r2SCAN meta-GGA predicts that Sc on Hf's site next to a vacancy of O in HfO2 (Pca21) (in its lowest form at each charge) (remark: the supercell may bias an open shell's anisotropy; not checked against measurements) has a lowest eigenvalue of the elastic dipole tensor in charge state 0 (positive for lattice expansion) of -3.6 eV, an intermediate principal elastic dipole component, charge 0 (sign convention: positive = expansive) of -0.6 eV and a maximum eigenvalue of the elastic dipole tensor P_ij for q = 0 (positive = expansive) of 1.7 eV.